Tm2GeI2 [R-3m]; r2SCAN+rVV10 (remark: 4f levels left out); energy above the ground-state hull: 0.0 meV atom⁻¹; D_calc: 7.10 g/cm³; formation enthalpy with spin-orbit coupling: -1.389 eV/atom